Calculated properties

When the reaction O-Pd(acac)* + N2H4 → O-Pd(NHNH2)* + Hacac (co-reactant's ligand exchange; following O-H* + Pd(acac)2 → O-Pd(acac)* + Hacac; the grafted Pd is bonded to one O and one OH of the surface) on α-cristobalite SiO2(101) surface with 4.9 single silanol groups/nm² (1.63 nm² cell) is calculated with r2SCAN+rVV10 (remark: not checked against measurements; includes a rearrangement of the surface), the E(pre-reaction complex) − E(surface) − E(gas-phase reactant) is -1.81 eV.